[r²SCAN] nitrogen dangling bond with two Si neighbours and one Ga neighbour plus an added F atom, near the interface of Si₃N₄ grown on the polar faces of GaN, 1.4 Å into the amorphous Si3N4 from interface 1, the Ga face, (0001), of GaN against Si3N4 (remark: one site in one model; the carrier is trapped on other atoms nearby; the site was built around H, so may be tight; a lower structure may be missing; not checked against measurements): binding energy of F relative to an interstitial F 4.7 Å into the amorphous Si₃N₄, E_F at the valence-band maximum of GaN (positive = bound) = -0.45 eV